Computed values

A surface Cu atom (bonded to 9 Cu, and to N of the adsorbate; 0.3 Å above the adsorbate-free surface's top heavy atom; one of 2 alike) beside intact adsorbed HfCp(NMe2)3 on bare Cu(100) surface (adsorbate coverage of 0.99 per nm²) was studied in r2SCAN+rVV10, where its minimum Cu–Cu bond length equals 2.49 Å, its max. Cu-Cu bond distance equals 3.23 Å and its Cu(surface)-N(adsorbate) bond distance equals 2.14 Å.